Simulation summary

With PBEsol on r2SCAN geometries, we obtain for Cu interstitial migration in niobium boride (NbB2) [P6/mmm] (remark: not checked against measurements) a migration energy in the (001) plane of 2.68 eV, a migration barrier in all three dimensions of 2.78 eV, an E_sol of Cu at the highest saddle point (μ_Cu = E_bulk) of 8.89 eV, an energy cost of the true interstitial over the most stable form, where it replaces a host atom on its site of 2.53 eV and an activation energy for migration as a true interstitial, with no stop on a host atom's site of 0.16 eV. Calculations on He interstitial migration in hafnium oxide (HfO2) [Pca21] (path: the lowest for long-range travel along one line, charge 0) with DFT-r2SCAN (remark: not checked against measurements) yield an activation energy for migration of 1.44 eV. With DFT-r2SCAN, we obtain for Be interstitial migration in wurtzite ZnO [P63mc] (path: the lowest for long-range travel within one plane, charge +2) (remark: not checked against measurements) an activation energy for migration of 0.73 eV, a pressure derivative of the migration barrier, dE_m/dP of -2.7 Å³, a biaxial strain sensitivity of the activation energy for migration, (001) plane, tension positive of -12 meV/%, a smallest signed change in migration barrier per unit tensile strain over all orientations, uniaxial stress along [100] of -26 meV/% and a largest (most positive) strain coefficient of the migration energy among orientations, under uniaxial tension along [100] of 8 meV/%. Calculations on F interstitial migration in anatase TiO2 (path: the lowest for long-range travel within one plane, charge +1) with DFT-PBEsol (remark: not checked against measurements) yield an activation energy for migration of 2.44 eV. With DFT-r2SCAN, we obtain for a self-adatom on bcc W(111) (larger 135-site slab cell, bulk-terminated surface) (remark: this method missed its lab check; this ideal face wouldn't be stable in equilibrium) a hopping barrier of 2.58 eV. With DFT-r2SCAN, we obtain for vacancy-mediated migration of Al in Ti3SiC2 [P63/mmc] (substitutional on the Si site, paired with V_Si) (remark: not checked against measurements; activation energies built on it missed their lab check) a migration energy in the (001) plane of 1.03 eV and a highest saddle-point energy for solute jumps, relative to the most stable solute–vacancy pair of 1.03 eV. Calculations on diffusion of the Ge interstitial or interstitialcy along the Σ5 (310)[001] symmetric tilt grain boundary in diamond-cubic Si (charge state 0) with DFT-PBEsol (remark: not checked against measurements) yield a migration energy barrier in the [001] direction of 0.71 eV, a migration energy barrier in the [1-30] direction of 0.76 eV, a lowest-direction migration energy relative to bulk of 0.20 eV and a migration barrier in the easiest direction minus the bulk's, plus the segregation energy of -0.99 eV. Calculations on Co interstitial migration in Hf [P63/mmc] with DFT-r2SCAN (remark: not checked against measurements; a lower path may be missing; activation energies built on it missed their lab check) yield a diffusion barrier along [001] of 0.17 eV and an Em (3D), upper bound of 0.38 eV.